{"formula": "Ga₇PAs₂Sb₄", "sg": "Imm2, orthorhombic", "case": "neutral Sb vacancy (site 1 of 4), 28-atom cell, from the pure elements", "xc": "PBEsol+D3(BJ)", "remark": "doubtful: it includes the strain energy of another functional's geometry", "defect formation energy [eV]": 2.86}